Computed values

Within DFT (r2SCAN), an As(Sn) center in Chevrel-phase Mo6Se8Sn (1-in-4 replacement) is found to have an a-axis length of 9.690 angstrom, a lattice constant c of 11.84 angstrom, a doped-site bond distance d_avg, averaged over the 8 nearest neighbours of 3.072 angstrom and a change in cell volume per atom of 1.486 %.